Computed values

* Y2NiAu3Al4 (space group P-4m2, no. 115): r2SCAN mean atomic volume 18.7 Å³/atom
* Ag8SeF6 (space group R-3): r2SCAN mean atomic volume 16.4 Å³/atom
* Sc3CrAl3Si2 (space group P-62m, no. 189): r2SCAN mean atomic volume 17.2 Å³/atom
* K4IrO6 (space group R-3c, no. 167): r2SCAN mean atomic volume 16.9 Å³/atom
* NaCaLuH6 (space group P-6, no. 174): r2SCAN mean atomic volume 10.8 Å³/atom
* Li4YPu3S8 (space group R-3m, no. 166): r2SCAN mean atomic volume 21.2 Å³/atom
* Y2NiRu (space group Fm-3m): r2SCAN mean atomic volume 19.5 Å³/atom
* Rb2PbHgCl6 (space group R-3): r²SCAN+rVV10 mean atomic volume 30.7 Å³/atom